DFT results

Formula & Space group & Theory & Cell volume per atom [Å3/atom] \\
\hline
MgPb3S3Se & Cm & MACE-MPA-0 (machine-learned potential) & 25.8 \\
trigonal Cs2MgCrH6 & P-3m1 & LAK & 17.8 \\
Pd6AgAlGa & Fmm2 & HSE06 & 14.9 \\
orthorhombic Ga3AlP2As2 & Fmm2 & SevenNet-0 (machine-learned potential) & 22.1 \\